First-principles data

* cubic Cs2RbAsF6 (Fm-3m), (110) in-plane biaxial strain of +2.4%: PBEsol computed VBM–CBM gap 4.34 eV
* tetragonal Sr4ZnO5 (strontium zinc oxide) (I4), lattice parameters set to Ca4ZnO5 values: EV93 computed VBM–CBM gap 3.69 eV